Computed values

| compound | space group | system | method | remark | result | experiment |
|---|---|---|---|---|---|---|
| Pt$_3$Ta (011) surface | Pmmn, #59 | - | DFT-r2SCAN | - | surface energy 2.09 J/m² | - |
| Ti$_4$Ga$_2$NaKO$_{12}$ (001) surface | P-1, #2 | - | r2SCAN+rVV10 | - | semilocal ionisation energy 4.66 eV; semilocal electron affinity 1.09 eV | - |
| SiBCP | Pmn2$_1$, #31 | - | r2SCAN+rVV10 | - | shear modulus 181 GPa; Young's modulus 415 GPa | - |
| Ca$_2$Si$_3$O$_8$ | P2$_1$/c, #14 | - | DFT-r2SCAN | - | shear modulus 36 GPa; Young's modulus 88 GPa | - |
| Sr8Sn7TeO24 | P-1 | - | r2SCANh | - | volume 13.4 Å³ per atom | - |
| Ga$_3$Te$_2$Se | Cm, #8 | - | rev-vdW-DF2 | - | volume 28.9 Å³ per atom | - |
| Al$_4$IrRh$_5$CsTe$_2$ | Pmmm, #47 | - | DFT-r2SCAN | - | volume 19.0 Å³ per atom | - |
| VCu$_3$Te$_3$Se | R3m, #160 | - | DFT-HSE06 | - | calculated band gap 1.05 eV | - |
| silica (001) surface | C2/m, #12 | - | DFT-r2SCAN | - | surface energy 0.03 J/m² | SiO2 (phase not stated): mean surface energy 0.2577 J/m² (powder, filler surface in air, sum of dispersion and polar components, gravimetric wetting measurement) |
| Bi$_3$AuPd | Pm, #6 | - | r2SCAN+rVV10 | - | density 12.19 g/cm³; energy above competing phases 50 meV/atom; cohesive energy 3.27 eV/atom; states at Fermi level 0.41 per eV per atom | - |
| Al$_{31}$ZnAs$_{31}$Po | R3m, #160 | - | r2SCANh | - | density 3.87 g/cm³; energy above competing phases 18 meV/atom | - |
| AlGa$_3$In$_2$As$_6$ (-111) surface | P1, #1 | - | r2SCAN+rVV10 | - | surface energy 0.94 J/m² | - |
| Hf$_2$Sc$_2$RbN$_5$ | R-3m, #166 | - | DFT-r2SCAN | - | shear modulus 103 GPa; Young's modulus 255 GPa | - |
| AlOsRu$_6$Ti$_6$ (010) surface | C2/m, #12 | - | DFT-r2SCAN | - | surface energy 2.85 J/m² | - |
| Mo$_6$PbO$_{12}$ | I4/m, #87 | - | DFT-HSE06 | - | largest atomic moment 0.68 μB; magnetisation 0.00 T; lead of parallel spins over the best other order -4 meV per magnetic atom | - |
| NbMg$_2$Na$_3$O$_6$ | Fddd, #70 | - | G0W0 from r2SCAN (with r2SCAN's spin-orbit coupling added) | - | calculated least direct gap by G0W0 with spin-orbit coupling 6.39 eV; calculated excess of the least direct gap over the band gap by G0W0 with spin-orbit coupling 0.00 eV | - |
| BaCaH4 | P-1 | - | DD-RSH-CAM with spin-orbit coupling | - | calculated band gap 4.01 eV | - |
| barium monogermanide (001) surface | P2$_1$/c, #14 | - | DFT-r2SCAN | - | surface energy 0.49 J/m² | - |
| SnHgCu$_2$Te$_2$S$_2$ | C2, #5 | - | DFT-HSE06 | - | calculated band gap 0.56 eV | - |
| BiSnW$_8$ | P4/mmm, #123 | - | r2SCAN+rVV10 | - | density 16.31 g/cm³; energy above competing phases 111 meV/atom; cohesive energy 7.21 eV/atom; states at Fermi level 0.51 per eV per atom | - |
| LaC$_9$ | P6/mmm, #191 | - | r2SCAN+rVV10 | - | energy of formation -0.08 eV per atom | - |
| MgZrNi4 | F-43m | (110) surface, no spin | DFT-r2SCAN | - | work function 4.10 eV | - |
| Ta$_2$BaSe$_4$ (102) surface | Pbcm, #57 | - | DFT-r2SCAN | - | surface energy 0.65 J/m² | - |
| MgLiOF | Pnma, #62 | - | DFT-r2SCAN | - | bulk modulus 89 GPa | - |
| Mo$_3$TiZn$_4$O$_{12}$ | Cm, #8 | - | DFT-r2SCAN | - | net moment 0.00 μB per atom | - |
| Hf$_{16}$PtZn$_{15}$O$_{48}$ (101) surface | P1, #1 | - | DFT-r2SCAN | may be polar | surface energy 1.43 J/m² | - |
| Sn$_2$AgRh$_5$ | P4/mmm, #123 | - | DFT-r2SCAN | - | net moment 0.00 μB per atom | - |
| silver bismuth sulfide | P-3m1, #164 | spin polarisation off | r2SCAN+rVV10 | - | calculated band gap 0.00 eV | AgBiS2 (phase not stated): optical gap 0.9 eV (reflectivity) |
| CuNbW2Se6 | P63/mcm | - | DFT-HSE06 | - | calculated band gap 1.12 eV | - |
| GeSiS$_3$ | P2$_1$, #4 | - | r2SCAN+rVV10 | - | density 2.70 g/cm³; cohesive energy 4.14 eV/atom | - |
| Al$_{12}$CaSi$_4$O$_{27}$ | P-3, #147 | - | DFT-HSE06 | - | calculated band gap 7.57 eV | - |
| MgHgS2 | I-42d | - | DFT-HSE06 | - | calculated band gap 2.26 eV | - |